SiH3(NiPr2) on the bare ruthenium (0001) surface, molecularly adsorbed at 0.99 per nm² by rev-vdW-DF2 (remark: at best metastable, as a reacted form is lower in r2SCAN+rVV10) -> minimum H-Ru distance between adsorbate H and surface Ru 2.01 Å
Ge, point defect Zn_{i}, at the chemical-potential limit giving the lowest formation energy, Δμ(Zn) = 0 eV (elemental reference) by r2SCAN with HSE06 band edges (remark: an unsure finite-size correction; a lower state may be missing; the defect may not keep this charge in a larger cell; not checked against measurements) -> formation energy E_f of the defect with charge -1 for a Fermi level at the top of the valence band 4.05 eV
an isolated pair of neutral Li and Pb atoms, lowest electronic state found, relative to the separate atoms by scalar-relativistic Hartree-Fock (remark: not checked against measurements) -> interaction energy at a separation of 0.4 Å 799.3 eV, interaction energy at a separation of 0.45 Å 580.0 eV, interaction energy at a separation of 0.5 Å 431.8 eV, interaction energy at a separation of 0.6 Å 255.8 eV
CH3CCH2* → CH2CCH2* + H* on Cu(111) by harmonic transition-state theory on RPBE//rev-vdW-DF2 -> log10(kf/s⁻¹) at 200 °C 1.7, log10(kf/s⁻¹) at 300 °C 3.6, log10(kf/s⁻¹) at 400 °C 4.9, base-10 logarithm of the per-site reverse rate constant in s⁻¹ at 300 °C and unit coverages 8.5
Si–C bond hydrolysis of the low-k SiCOH model cluster Si(OSiH3)(OH)2-CH3 in liquid water, extra explicit H2O: 3, medium: pure water, mechanism: associative by r2SCAN-D4/SMD//B3LYP-D4 (remark: this method missed its lab check) -> free energy of the pre-reaction complex with respect to the isolated reactants at 25 °C 7.5 kJ mol⁻¹, ΔG(INT1, adduct) at 25 °C relative to separated reactants 91.9 kJ mol⁻¹, free energy at 25 °C of the second activated complex (2 hydrogen transfers) relative to the sum of the individual reactant free energies 95.7 kJ mol⁻¹, ΔG(separated reactants → adduct Int2) at 25 °C 58.5 kJ mol⁻¹, Gibbs energy of the third transition state relative to the separated reactants (Si-C breaks and 2 H transfers, 25 °C) 180.0 kJ/mol, Gibbs free energy of the product complex relative to the separated reactants at 25 °C -82.3 kJ mol⁻¹
rutile GeO2 (P42/mnm), Hf on Ge's site, neutral, 1e20 defects/cm³ by PBEsol (partly with r2SCAN force constants) + T-matrix and Boltzmann transport (remark: the same calculation in r2SCAN missed its lab check) -> phonon thermal conductivity normal to the c-axis at 300 K 27.3 W m⁻¹ K⁻¹, lattice contribution to the thermal conductivity in the c direction at 300 K 43.2 W m⁻¹ K⁻¹
bare Mo(110), inhibitor layer of benzenethiol (bound by PhSH → C6H5* + S* + ½ H2), 1.54 nm² cell by optB88-vdW//r2SCAN+rVV10 (remark: r2SCAN+rVV10 missed its lab check on layers' densities and losses; the first product reacted further; this form may be reached only by further steps) -> differential adsorption reaction energy per molecule, 0 → 0.7 molecules/nm² (negative = exothermic) -5.14 eV, differential adsorption reaction energy per molecule, 0.7 → 1.3 molecules/nm² (negative = exothermic) -5.10 eV, differential adsorption reaction energy per molecule, 1.3 → 2 molecules/nm² (negative = exothermic) -4.17 eV, differential adsorption reaction energy per molecule, 2 → 2.6 molecules/nm² (negative = exothermic) -2.96 eV
MgAl2O4 spinel (Fd-3m), point defect Cr_{i} by r2SCAN with HSE06 band edges (remark: a lower state may be missing; an unsure finite-size correction; such peaks were too low in GaN) -> emission peak energy for radiative hole capture in charge state +2 1.97 eV
otherwise hydrogen-covered silicon (110) face, band of the antisymmetric B-H stretch of BH2 bonded to Si (one mode per cell) at the reacting site after the step BH3(g) → BH2* + H* (at two bonded surface atoms (bare Si and bare Si)), slab model with a cell area of 1.3 nm² by DFT (PBEsol) (remark: not checked against measurements; the product may have lower forms) -> IIR per cell (E ⊥ surface) 2.6 km/mol
amorphous ternary oxide containing gallium and zinc in a mole ratio of 1 to 2, O atom (bonded to 1 Ga and 2 Zn; 3.09 Å from the defect) at an O vacancy (charge 0; the missing O was bonded to 1 Ga and 2 Zn; nearest metals Zn at 1.4 Å, Ga at 1.5 Å, Zn at 2.2 Å, Ga at 3.2 Å and Ga at 3.5 Å) by LAK on r2SCAN geometries (remark: such values missed their lab check; a learned potential made the glass) -> electric quadrupole coupling constant C_Q of the O-17 nucleus -2.88 MHz
gaseous Rh(C5Me5)(CO)2, name: dicarbonyl(pentamethylcyclopentadienyl)rhodium by r2SCAN-D4//ωB97X-D3(BJ) (remark: not checked against measurements) -> vertical IP 6.70 eV, IP_ad 6.59 eV, EA (adiabatic) 0.59 eV, vertical detachment energy of the anion 1.17 eV
rock-salt LaS (Fm-3m), relaxed using the r2SCAN functional by DFT (PBEsol) (remark: without dispersion, so weakly bound layers or chains may lie too far apart) -> specific Sharvin conductance, (001) plane 0.637 ×10¹⁵ S/m², specific Sharvin conductance, (110) plane 0.663 ×10¹⁵ S/m², specific Sharvin conductance, (111) plane 0.673 ×10¹⁵ S/m²
α-cristobalite SiO2(101) with 4.9 single silanols per nm², Al atom (in C12H31AlN3; bonded to 3 N, and to O of the surface) of reacted Al(NEt2)3 (turned into C12H31AlN3 (with H from the slab, on O)), coverage 0.61 per nm² by HSE06 ΔSCF on r2SCAN+rVV10 geometries (remark: its lab check passed, but had no case like this; its calibration, in a metal, may not carry over; other products may be lower) -> Al 2p3/2 XPS binding energy referred to the vacuum level of the surface before adsorption and calibrated to a single measured peak 79.09 eV
gas-phase reaction CH3CHNH → CH2CHNH + H by a collision-limit estimate on PBE0-D3(BJ) with Lindemann falloff (remark: not checked against measurements) -> log10(k_max / s⁻¹) at 300 °C in 100 Pa N2, with k_max an upper bound on the rate constant -17.0
the gas-phase dissociative ionization e⁻ + SiCl2(OMe) → SiCl(OMe) + Cl⁺ + 2 e⁻ by ωB97M-V//ωB97X-D3(BJ) (remark: not checked against measurements) -> thermodynamic threshold energy at 0 K 15.54 eV
the reaction CH3CH2CH2CH3* → CH3CH2CH2CH2* + H* on Ir(211) by RPBE//rev-vdW-DF2 -> transition-state energy relative to the gas-phase reactant 0.72 eV
single cobalt adatom on a suspended pristine graphene membrane by rev-vdW-DF2 on r2SCAN+rVV10 geometries (remark: the same calculation in r2SCAN+rVV10 missed its lab check) -> −ΔE_ads at the most stable site, relative to the free atom 0.78 eV, energy at the top of the pass-through barrier, relative to the atom far from the sheet 6.21 eV
CH3CHO adsorbed on Si-terminated CoSi2(111) by rev-vdW-DF2 -> nearest surface Si distance from adsorbate C 2.00 Å, nearest surface Si distance from adsorbate O 1.76 Å, nearest surface Co distance from adsorbate O 2.04 Å, intra-adsorbate C–H bond length 1.10 Å, C–C bond length in the adsorbate 1.51 Å, intra-adsorbate C–O bond length 1.48 Å
wurtzite Al0.75Sc0.25N with 4.17% Mg and 4.17% Hf on the cation sublattice, zero pressure, one Al32Sc12Hf2Mg2N48 SQS by DFT (r2SCAN) -> piezoelectrically stiffened longitudinal sound velocity along the c axis 8.60 km/s
the reaction Ta((CH3)3CN)(N(CH3)2)(NH)* → Ta((CH3)3CN)(HN(CH3)2)N* on N-terminated ε-TaN(10-11) by harmonic transition-state theory on r2SCAN+rVV10//rev-vdW-DF2 (remark: the same calculation in rev-vdW-DF2 missed its lab check on barriers) -> log10(kf/s⁻¹) at 200 °C -4.3, log10(kf/s⁻¹) at 300 °C -1.4, log10(kf/s⁻¹) at 400 °C 0.7, log10(k_−1/s⁻¹), reverse step, T = 300 °C 4.4
4H-SiC (P63mc), S on C's site, on the hexagonal site of C, net spin 0 μB at charge +2 and 1 μB at charge +1 by HISS (remark: this method missed its lab check) -> double donor level (+1/+2) above Ev 2.99 eV, double donor level (+1/+2) below Ec 0.69 eV
an isolated pair of neutral Ni and Pd atoms, lowest electronic state found, head-on collision, by centre-of-mass energy by scalar-relativistic r2SCAN (remark: not checked against measurements) -> distance of closest approach at 1 eV 1.729 Å, distance of closest approach at 3 eV 1.650 Å, distance of closest approach at 10 eV 1.492 Å, distance of closest approach at 30 eV 1.292 Å, distance of closest approach at 100 eV 1.046 Å, distance of closest approach at 300 eV 0.820 Å
SiF adlayer/HfSi(210) (Si-terminated, b < c < a), periodic surface cell of 1.07 square nanometres by rev-vdW-DF2 (remark: not checked against measurements) -> mean energy of formation per adspecies at a surface density of 3.7 nm⁻², relative to HF(g), SiH4(g) and H2(g) -1.50 eV, mean energy of formation per adspecies at a surface density of 7.5 nm⁻², relative to HF(g), SiH4(g) and H2(g) -1.48 eV, mean energy of formation per adspecies at a surface density of 9.4 nm⁻², relative to HF(g), SiH4(g) and H2(g) -1.45 eV, mean energy of formation per adspecies at a surface density of 11.2 nm⁻², relative to HF(g), SiH4(g) and H2(g) -1.38 eV, mean energy of formation per adspecies at a surface density of 12.2 nm⁻², relative to HF(g), SiH4(g) and H2(g) -1.32 eV, mean energy of formation per adspecies at a surface density of 13.1 nm⁻², relative to HF(g), SiH4(g) and H2(g) -1.24 eV
InGaZnO4 (P2/m), Si_{Ga}–O_{i}, -1 charge state, on the oxygen site having 2 bonds to gallium of 1.89–1.90 Å and 2 to zinc of 1.99–2.34 Å, gallium and zinc arranged in rows by DFT (r2SCAN) -> Bader effective charge of an individual Zn atom at a distance of 2.6 Å from the defect center 1.32 e, Bader effective charge of an individual O atom at a distance of 2.6 Å from the defect center -1.40 e, average partial charge from Bader analysis of 2 oxygen atoms 3.0 Å away from the defect center -1.30 e, Bader effective charge of an individual Zn atom at a distance of 3.2 Å from the defect center 1.35 e, Bader effective charge of an individual O atom at a distance of 3.2 Å from the defect center -1.29 e, Bader effective charge of an individual Zn atom at a distance of 3.5 Å from the defect center 1.35 e
H3PO4 attack on a Sc(OH)F(H2O)-OSc(OH)2(H2O) cluster representing Sc2O3 with Sc–O bond rupture in aqueous medium, 1 M etchant, 3 more waters treated explicitly, bond from the metal to the incoming group forms first by r2SCAN-D4/SMD//B3LYP-D4 (remark: this method missed its lab check; the change with temperature is unreliable; rough, as its top isn't a saddle; the metal has fewer neighbors than in many solids, so may react far more easily than its film; the metal may hold too few waters; ωB97M-V's barriers on metals are below measured ones; forms with a further bridge, which can be much lower, were left out) -> log10(k_Eyring/s⁻¹) per bond at 80 °C with 1 mol/L etchant 9.1, log10(k_Eyring/s⁻¹) per bond at 160 °C with 1 mol/L etchant 9.9
w-ZnSe with a 180° domain wall on (21-30), kinked IDB*, kink spacing 2½ cells, migrating by kink motion by DFT (PBEsol) (remark: not checked against measurements) -> wall energy 154.9 mJ/m², areal energy barrier for rigid domain-wall motion by one step 84.4 mJ/m², ΔP (across the wall) 116.8 μC/cm2
clean (110) facet of W, dicarbonyl(methylcyclopentadienyl)(nitrosyl)molybdenum adsorbed on a full inhibitor layer of acetylacetone (enol) (bound by Hacac → C5H7O2* + ½ H2; 2.7 per nm²), less one molecule per cell,, 1.48 nm² periodic slab model by rev-vdW-DF2//r2SCAN+rVV10 (remark: not checked against measurements; the adsorbed molecule has taken so much charge that it has all but reacted) -> molecular adsorption energy (negative if bound) -5.83 eV
bare NiAl(110), O atom (bonded to C and Si, and to Al of the surface; O-C 1.45 Å, O-Si 1.74 Å, O-surface Al 2.07 Å) of intact adsorbed Si(OEt)4, coverage 1.08 per nm² by r2SCAN+rVV10 (remark: partly dissociated, with a bond stretched by over 18%) -> perpendicular height above the outermost heavy atom of the adsorbate-free substrate 2.2 Å
amorphous phase of In-Ga-Zn-O with 1:3:6 cation stoichiometry, Zn atom (bonded to 4 O; 3.81 Å from the defect) at an O vacancy holding two H (charge 0; as two H on metals; the missing O was bonded to 1 Ga and 3 Zn; nearest metals Zn at 2.0 Å, Zn at 2.1 Å, Ga at 2.6 Å, Zn at 2.8 Å and Zn at 3.3 Å) by HSE06 on r2SCAN geometries (remark: such values missed their lab check; a learned potential made the glass) -> ⁶⁷Zn quadrupole coupling constant (C_Q) -32.7 MHz
amorphous WO3 with 4.1 OH/nm² (model of the native oxide on W), reaction aniline → NHPh* + H* (by N-H scission), A = 1.46 nm², P = 10 Pa by transition-state theory on rev-vdW-DF2//r2SCAN+rVV10 (remark: this method missed its lab check on sticking probabilities; one patch of a glass that a learned potential made; with estimated vibrations) -> log k (base 10, k in s⁻¹) for the surface reaction from the adsorbed state at 250 °C -3.0
TiN(111), with a full layer of O in the places of the next N, and H on one O in three, reaction O-H* + Ru(tmm)(CO)3 → O-Ru(CO)3(tmm·H)* (Ru(tmm)(CO)3 = tricarbonyl(trimethylenemethane)ruthenium) at a full inhibitor layer of trimethoxy(propyl)silane (bound by Si(nPr)(OMe)3 + H* → SiC5H13O2* + CH4O; 1.8 per nm²), less one molecule per cell,, 1.62 nm² cell by rev-vdW-DF2//r2SCAN+rVV10 (remark: not checked against measurements) -> energy of the adsorbed products relative to the separated reactants -0.47 eV
vacuum-separated HfO2 (001) slab containing 6 cation layers and constructed from the monoclinic structure (space group P21/c), NH3 coverage of 2 per 26 Å² on each side by LDA on r2SCAN+rVV10 geometries (remark: not checked against measurements) -> surface energy (mean of both faces, relative to the crystal and free NH3 at 0 K) 0.03 J/m^2, energy with respect to the bulk monoclinic (P21/c) phase and isolated NH3 at 0 K 9.3 meV per cation, total-energy change on adsorption per NH3 added to the pristine slab (negative if stabilizing) -1.608 eV